monoclinic AlGaInN3 in No. 8, In-site Zr (site 2 of 2), substituted fraction x = 1/6 by MACE-MPA-0+D3(BJ) (machine-learned potential) → ΔE_sub -2.75 eV
LaY2LuO6 in P3m1, Mg substituting for Lu, 1 in 4 by r²SCAN → ΔE_sub 5.16 eV